Computed values

r2SCAN+rVV10 predicts that CoSc₇Cl₁₂ in R3̄, no. 148 has a magnetic moment per atom of 0.00 μB per atom.
r2SCAN+rVV10 predicts that MgCdSi₂As₄ in P222₁, no. 17 has a lowest optical phonon frequency at Γ of 45 cm-1 and a frequency of the highest optical mode at the Γ point (LO–TO splitting included) of 422 cm-1.
r2SCAN+rVV10, calibrated gives Gd2SnBr2 in P-3m1 an IS (119Sn) of 1.89 mm/s.
r2SCAN+rVV10 predicts that Ge₄HBr₃·2H₂O in P1, no. 1 has a heat of formation of -0.59 eV/atom.
PBEsol, from the optical spectrum gives Mg₄Al₄Si₃ in Immm, no. 71 (wavelength: 300, thickness: 10) a ħω_p (Drude) of 7.55 eV.
GGA-PBEsol predicts that epsilon-NiIn has an intrinsic resistivity at 300 K of 8.1 μΩ·cm.
the learned potential PET-MAD, at its own relaxed structure and not DFT's predicts that NaAl₂Si in Cmcm, no. 63 has a MLIP-relaxed volume of 19.65 Å^3/atom, a MLFF-predicted E_form after MLFF relaxation of 0.001 eV/atom and a MLIP energy above competing phases (MLIP-relaxed structures) of 110 meV per atom.
HSE06+D3 predicts that SiAsH in Cmc2₁, no. 36 has a magnetic moment per atom of 0.00 μB per atom.
DD-RSH-CAM with spin-orbit coupling predicts that TlPaOCl₄ in C2/m, no. 12 has a computed Eg of 5.53 eV.
r²SCAN predicts that Pt₂Al₃Si in Pn3̄m, no. 224 has a mass per unit volume of 8.29 g/cm^3, an E_hull (compound itself excluded from the hull) of 8 meV per atom, a cohesive energy of 5.36 eV/atom and a density of states at the Fermi level of 0.31 per eV per atom.
r²SCAN predicts that TlAgSe in Pnma, no. 62 has a static dielectric constant κ of 43.7.
r²SCAN gives TaMoS₄ in Pmm2, no. 25 a magnetic moment per atom of 0.00 μB per atom.
r²SCAN gives Cr₂VN₃ in P6̄2m, no. 189 a mass per unit volume of 6.69 g/cm^3, an E_hull (compound itself excluded from the hull) of 236 meV per atom, a cohesive energy of 5.13 eV/atom and a density of states at the Fermi level of 0.43 per eV per atom.
HSE predicts that CsBrCl₄ in P1̄, no. 2 has a computed Eg of 3.66 eV.
HSE gives K₃TlF₄ in Pm3̄m, no. 221 an average volume per atom of 20.3 Å^3/atom.
PBE with spin-orbit coupling gives BiCuHgS3 in Pc a split-off energy of the valence edge in PBE of 0.221 eV, a valence-band-edge spin splitting Δv (PBE) of 16 meV, a VBM Rashba coupling constant α at the GGA-PBE level of 0.20 eV Å, a share of the valence edge's spins on one axis in PBE of 91 % and a CBM spin splitting (PBE) of 91 meV.